Within r2SCAN+rVV10//rev-vdW-DF2, *CoCl₂ + *SiCl₃ → *CoCl + *SiCl₄ on Si-terminated CoSi₂(111) (remark: this method puts whole depositions too far uphill) is found to have a reaction energy with each species adsorbed separately of 0.96 eV. the reaction COH* → OH* + C* on Al-terminated θ-CuAl2(001) was studied in optB88-vdW//rev-vdW-DF2 (remark: not checked against measurements), where its reaction energy with each species adsorbed separately equals -1.66 eV. Within optB88-vdW//rev-vdW-DF2, the reaction CH2NH2* → CH2NH* + H* on Ru(10-15) (remark: not checked against measurements) is found to have a reaction energy with each species adsorbed separately of -0.26 eV. the reaction SiF2N(CH3)2* → N(CH3)2* + SiF2* on Si-terminated tetragonal WSi2(112) was studied in rev-vdW-DF2 (remark: not checked against measurements), where its reaction energy with each species adsorbed separately equals 0.44 eV. the reaction H2O* + O* → 2 OH* on Mo(110) precovered with 10.7 O per nm² (cell cross-section 1.12 nm^2) was studied in optB88-vdW//rev-vdW-DF2 (remark: not checked against measurements; the layer rearranges into a lower form than its reference; the layer has a lower arrangement that the search missed), where its reaction energy with each species adsorbed separately equals -0.47 eV. Within RPBE//rev-vdW-DF2, Al(N(CH₃)₂)(C₂H₅)* decomposition to Al(N(CH₃)₂)* and C₂H₅* on aluminum-terminated Al₃Ta(110) (remark: this method puts whole depositions too far uphill) is found to have a reaction energy with each species adsorbed separately of 0.71 eV. Within r2SCAN+rVV10//rev-vdW-DF2, the reaction Ni(tmeda)Cl2* + SiI3* → Ni(tmeda)Cl* + SiClI3* on Ni-terminated δ-Ni2Si(100) (axes b < a < c) (tmeda: tetramethylethylenediamine) (remark: this method puts whole depositions too far uphill) is found to have a reaction energy with each species adsorbed separately of 0.16 eV. Within RPBE//rev-vdW-DF2, CH₃OH* dissociation to CH₂OH* + H* at the (0001) surface of cobalt (remark: not checked against measurements) is found to have a reaction energy with each species adsorbed separately of 0.41 eV. The etch step (*Si)GeH2F → *SiF + GeH2(g) (GeH2 leaving) on hydrogen-terminated silicon (111) with one Si-H bond per top-layer atom (supercell cross-section 1.15 nm²) was studied in HSE06-D3(BJ)//r2SCAN+rVV10 with a ωB97M-V cluster correction (remark: r2SCAN+rVV10 missed its lab check on desorption), where its energy of reaction to form the isolated products equals 1.46 eV. Within rev-vdW-DF2, the reaction Co(EtCp)* + H* → Co* + EtCpH* on Al/Co-terminated CoAl(110) (EtCpH: 1-ethylcyclopentadiene) (remark: this method puts whole depositions too far uphill; the program warned about an electronic state) is found to have a reaction energy with each species adsorbed separately of 0.95 eV. the surface step cyclo[CH₂CH₂CH₂CH₂CHCH]* → cyclo[CH₂CH₂CH₂CHCHCH]* + H* on the Si-terminated C54-TiSi₂(111) surface was studied in RPBE//rev-vdW-DF2 (remark: not checked against measurements), where its reaction energy with each species adsorbed separately equals 0.47 eV. the surface reaction SiBr* + H* → HBr* + Si* on the Si-terminated NbSi₂(10-12) surface was studied in optB88-vdW//rev-vdW-DF2 (remark: not checked against measurements), where its reaction energy with each species adsorbed separately equals 1.50 eV.